Calculated properties

At the r²SCAN level, MgZrPt6 in P4/mmm shows a plasma frequency of 4.45 eV, a rms Fermi velocity of 4.12 ×10⁵ m/s, a resistivity times mean free path of 11.6 ×10⁻¹⁶ Ω m², a lowest plasma frequency of 3.91 eV, a highest plasma frequency of 4.69 eV and a resistivity times mean free path along best axis of 10.7 ×10⁻¹⁶ Ω m².

At the r²SCAN level, Co3RhAl4 in P4/mmm shows a plasma frequency of 4.05 eV, a rms Fermi velocity of 5.73 ×10⁵ m/s, a resistivity times mean free path of 18.2 ×10⁻¹⁶ Ω m², a lowest plasma frequency of 3.07 eV, a highest plasma frequency of 4.46 eV and a resistivity times mean free path along best axis of 14.4 ×10⁻¹⁶ Ω m².

According to r²SCAN, LaRh2Si2 in P4/nmm has a plasma frequency of 4.06 eV, a rms Fermi velocity of 4.21 ×10⁵ m/s, a resistivity times mean free path of 13.7 ×10⁻¹⁶ Ω m², a lowest plasma frequency of 2.06 eV, a highest plasma frequency of 4.75 eV and a resistivity times mean free path along best axis of 10.2 ×10⁻¹⁶ Ω m².

According to r2SCAN+rVV10, BaAg5S4 in P-1 has a plasma frequency of 1.18 eV, a rms Fermi velocity of 1.76 ×10⁵ m/s, a resistivity times mean free path of 66.8 ×10⁻¹⁶ Ω m², a lowest plasma frequency of 0.56 eV, a highest plasma frequency of 1.59 eV and a resistivity times mean free path along best axis of 38.0 ×10⁻¹⁶ Ω m².

According to r²SCAN, Ti4CuZnN2 in P-6m2 has a plasma frequency of 3.24 eV, a rms Fermi velocity of 3.29 ×10⁵ m/s, a resistivity times mean free path of 16.3 ×10⁻¹⁶ Ω m², a lowest plasma frequency of 1.86 eV, a highest plasma frequency of 3.74 eV and a resistivity times mean free path along best axis of 12.5 ×10⁻¹⁶ Ω m².

According to r²SCAN, MgRhCuAg in F-43m has a plasma frequency of 5.23 eV, a rms Fermi velocity of 8.26 ×10⁵ m/s and a resistivity times mean free path of 15.1 ×10⁻¹⁶ Ω m².

At the r²SCAN level, Ca4Zn2In in R-3m shows a plasma frequency of 3.20 eV, a rms Fermi velocity of 3.96 ×10⁵ m/s, a resistivity times mean free path of 21.9 ×10⁻¹⁶ Ω m², a lowest plasma frequency of 3.09 eV, a highest plasma frequency of 3.40 eV and a resistivity times mean free path along best axis of 21.8 ×10⁻¹⁶ Ω m².

At the r²SCAN level, YScSn2 in Pmc2_1 shows a plasma frequency of 3.31 eV, a rms Fermi velocity of 4.77 ×10⁵ m/s, a resistivity times mean free path of 21.7 ×10⁻¹⁶ Ω m², a lowest plasma frequency of 1.82 eV, a highest plasma frequency of 4.93 eV and a resistivity times mean free path along best axis of 9.73 ×10⁻¹⁶ Ω m².

At the r²SCAN level, Ca2MgIn9 in P4/mmm shows a plasma frequency of 6.59 eV, a rms Fermi velocity of 9.83 ×10⁵ m/s, a resistivity times mean free path of 11.8 ×10⁻¹⁶ Ω m², a lowest plasma frequency of 5.98 eV, a highest plasma frequency of 6.87 eV and a resistivity times mean free path along best axis of 11.1 ×10⁻¹⁶ Ω m².

According to r²SCAN, HfNbC in Pmn2_1 has a plasma frequency of 3.60 eV, a rms Fermi velocity of 4.67 ×10⁵ m/s, a resistivity times mean free path of 18.0 ×10⁻¹⁶ Ω m², a lowest plasma frequency of 2.57 eV, a highest plasma frequency of 4.96 eV and a resistivity times mean free path along best axis of 9.41 ×10⁻¹⁶ Ω m².

According to r²SCAN, Pd2AgSe in Cmcm has a plasma frequency of 4.67 eV, a rms Fermi velocity of 5.15 ×10⁵ m/s, a resistivity times mean free path of 12.6 ×10⁻¹⁶ Ω m², a lowest plasma frequency of 4.18 eV, a highest plasma frequency of 5.03 eV and a resistivity times mean free path along best axis of 11.2 ×10⁻¹⁶ Ω m².

According to r²SCAN, GdRuB2 in Pnma has a plasma frequency of 2.59 eV, a rms Fermi velocity of 2.40 ×10⁵ m/s, a resistivity times mean free path of 19.1 ×10⁻¹⁶ Ω m², a lowest plasma frequency of 1.98 eV, a highest plasma frequency of 3.10 eV and a resistivity times mean free path along best axis of 13.3 ×10⁻¹⁶ Ω m².

According to r²SCAN, La2NbIr4Ge3 in P-4m2 has a plasma frequency of 2.19 eV, a rms Fermi velocity of 2.04 ×10⁵ m/s, a resistivity times mean free path of 28.0 ×10⁻¹⁶ Ω m², a lowest plasma frequency of 1.18 eV, a highest plasma frequency of 2.55 eV and a resistivity times mean free path along best axis of 22.2 ×10⁻¹⁶ Ω m².

According to r²SCAN, SrCuAu4Ga2 in R-3m has a plasma frequency of 5.78 eV, a rms Fermi velocity of 8.54 ×10⁵ m/s, a resistivity times mean free path of 13.1 ×10⁻¹⁶ Ω m², a lowest plasma frequency of 2.79 eV, a highest plasma frequency of 6.80 eV and a resistivity times mean free path along best axis of 9.79 ×10⁻¹⁶ Ω m².

According to r²SCAN, Ba2Au4Zn3Al in P-4m2 has a plasma frequency of 3.92 eV, a rms Fermi velocity of 5.48 ×10⁵ m/s, a resistivity times mean free path of 18.9 ×10⁻¹⁶ Ω m², a lowest plasma frequency of 3.27 eV, a highest plasma frequency of 4.21 eV and a resistivity times mean free path along best axis of 16.4 ×10⁻¹⁶ Ω m².

According to r²SCAN, Cr2Co3Ni3 in Pmmm has a plasma frequency of 3.77 eV, a rms Fermi velocity of 2.72 ×10⁵ m/s, a resistivity times mean free path of 11.4 ×10⁻¹⁶ Ω m², a lowest plasma frequency of 3.48 eV, a highest plasma frequency of 4.02 eV and a resistivity times mean free path along best axis of 9.53 ×10⁻¹⁶ Ω m².

According to r²SCAN, LaRhIr in Imma has a plasma frequency of 3.10 eV, a rms Fermi velocity of 4.23 ×10⁵ m/s, a resistivity times mean free path of 22.5 ×10⁻¹⁶ Ω m², a lowest plasma frequency of 3.05 eV, a highest plasma frequency of 3.19 eV and a resistivity times mean free path along best axis of 21.7 ×10⁻¹⁶ Ω m².

According to r2SCAN+rVV10, K3Sc2HfTe6 in C2/m has a plasma frequency of 1.94 eV, a rms Fermi velocity of 3.18 ×10⁵ m/s, a resistivity times mean free path of 44.0 ×10⁻¹⁶ Ω m², a lowest plasma frequency of 0.89 eV, a highest plasma frequency of 2.29 eV and a resistivity times mean free path along best axis of 31.7 ×10⁻¹⁶ Ω m².

At the r2SCAN+U level, Sr2FeHfO6 in Fm-3m shows a plasma frequency of 2.69 eV, a rms Fermi velocity of 5.25 ×10⁵ m/s and a resistivity times mean free path of 36.1 ×10⁻¹⁶ Ω m².

At the r²SCAN level, SrMg2Ga6 in Immm shows a plasma frequency of 4.22 eV, a rms Fermi velocity of 7.36 ×10⁵ m/s, a resistivity times mean free path of 21.2 ×10⁻¹⁶ Ω m², a lowest plasma frequency of 3.11 eV, a highest plasma frequency of 5.08 eV and a resistivity times mean free path along best axis of 14.6 ×10⁻¹⁶ Ω m².

At the r²SCAN level, ordered Hf1.5Zr0.5Si in Fmm2 shows a plasma frequency of 3.48 eV, a rms Fermi velocity of 4.59 ×10⁵ m/s, a resistivity times mean free path of 20.4 ×10⁻¹⁶ Ω m², a lowest plasma frequency of 2.74 eV, a highest plasma frequency of 4.60 eV and a resistivity times mean free path along best axis of 12.1 ×10⁻¹⁶ Ω m².

At the r²SCAN level, MoAgZn2 in P4/mmm shows a plasma frequency of 5.90 eV, a rms Fermi velocity of 8.19 ×10⁵ m/s, a resistivity times mean free path of 12.0 ×10⁻¹⁶ Ω m², a lowest plasma frequency of 5.28 eV, a highest plasma frequency of 6.19 eV and a resistivity times mean free path along best axis of 11.2 ×10⁻¹⁶ Ω m².

According to r²SCAN, HfTiPd4Al2 in P-6m2 has a plasma frequency of 4.06 eV, a rms Fermi velocity of 3.87 ×10⁵ m/s, a resistivity times mean free path of 12.6 ×10⁻¹⁶ Ω m², a lowest plasma frequency of 3.17 eV, a highest plasma frequency of 4.44 eV and a resistivity times mean free path along best axis of 10.7 ×10⁻¹⁶ Ω m².

According to r²SCAN, BaCaZn2Ge2 in P-3m1 has a plasma frequency of 1.54 eV, a rms Fermi velocity of 3.58 ×10⁵ m/s, a resistivity times mean free path of 90.3 ×10⁻¹⁶ Ω m², a lowest plasma frequency of 0.87 eV, a highest plasma frequency of 1.78 eV and a resistivity times mean free path along best axis of 70.8 ×10⁻¹⁶ Ω m².

According to r²SCAN, Pt3Au2In8 in Cmmm has a plasma frequency of 5.65 eV, a rms Fermi velocity of 8.98 ×10⁵ m/s, a resistivity times mean free path of 14.7 ×10⁻¹⁶ Ω m², a lowest plasma frequency of 5.26 eV, a highest plasma frequency of 6.25 eV and a resistivity times mean free path along best axis of 12.4 ×10⁻¹⁶ Ω m².

At the r²SCAN level, Ca4Pd4Ga3 in C2/c shows a plasma frequency of 2.84 eV, a rms Fermi velocity of 3.76 ×10⁵ m/s, a resistivity times mean free path of 25.4 ×10⁻¹⁶ Ω m², a lowest plasma frequency of 2.42 eV, a highest plasma frequency of 3.17 eV and a resistivity times mean free path along best axis of 21.8 ×10⁻¹⁶ Ω m².

According to r²SCAN, Mn2CoAl in F-43m has a plasma frequency of 1.07 eV, a rms Fermi velocity of 1.52 ×10⁵ m/s, a resistivity times mean free path of 68.8 ×10⁻¹⁶ Ω m² and a spin polarisation of current of 72 %.

At the r²SCAN level, YHf3Pd12 in P4/mmm shows a plasma frequency of 3.07 eV, a rms Fermi velocity of 8.10 ×10⁵ m/s, a resistivity times mean free path of 44.2 ×10⁻¹⁶ Ω m², a lowest plasma frequency of 2.65 eV, a highest plasma frequency of 3.25 eV and a resistivity times mean free path along best axis of 38.7 ×10⁻¹⁶ Ω m².

At the r²SCAN level, Nb2V2GeSi in P4mm shows a plasma frequency of 3.35 eV, a rms Fermi velocity of 4.04 ×10⁵ m/s, a resistivity times mean free path of 18.5 ×10⁻¹⁶ Ω m², a lowest plasma frequency of 3.16 eV, a highest plasma frequency of 3.71 eV and a resistivity times mean free path along best axis of 15.2 ×10⁻¹⁶ Ω m².

According to r²SCAN, La2Ni3GaSn4 in P-4m2 has a plasma frequency of 4.10 eV, a rms Fermi velocity of 5.78 ×10⁵ m/s, a resistivity times mean free path of 17.6 ×10⁻¹⁶ Ω m², a lowest plasma frequency of 2.56 eV, a highest plasma frequency of 4.69 eV and a resistivity times mean free path along best axis of 13.8 ×10⁻¹⁶ Ω m².

At the r²SCAN level, BaSc4In5 in P4/mmm shows a plasma frequency of 3.09 eV, a rms Fermi velocity of 3.81 ×10⁵ m/s, a resistivity times mean free path of 23.0 ×10⁻¹⁶ Ω m², a lowest plasma frequency of 1.87 eV, a highest plasma frequency of 3.55 eV and a resistivity times mean free path along best axis of 16.8 ×10⁻¹⁶ Ω m².

According to r²SCAN, HfNbMn2 in I4/mmm has a plasma frequency of 3.34 eV, a rms Fermi velocity of 3.75 ×10⁵ m/s, a resistivity times mean free path of 18.2 ×10⁻¹⁶ Ω m², a lowest plasma frequency of 2.30 eV, a highest plasma frequency of 3.75 eV and a resistivity times mean free path along best axis of 15.0 ×10⁻¹⁶ Ω m².